Computed values

formula & symmetry & case & method & result & lab value \\
\hline
tetragonal TiBaO$_3$ & P4mm, #99 & - & PBEsol & a-axis length 3.959 angstrom; c 4.037 angstrom; ρ$_{calc}$ 6.119 g/cm^3; average nearest-neighbour interatomic distance 2.089 angstrom; distance from titanium to the closest atom in its first coordination shell 1.850 angstrom & a = 3.989, c = 4.029 Å (tetragonal perovskite type), density = 6000 kg/m³ (tetragonal) \\
ZrHf$_5$Sc$_2$N$_8$ & I4/mmm, #139 & at 6 GPa & r²SCAN & a-axis length 6.342 angstrom; c 8.968 angstrom; ρ$_{calc}$ 10.92 g/cm^3; average nearest-neighbour interatomic distance 2.229 angstrom; distance from scandium to the closest atom in its first coordination shell 2.242 angstrom; distance from scandium to the furthest atom in its first coordination sphere 2.242 angstrom & - \\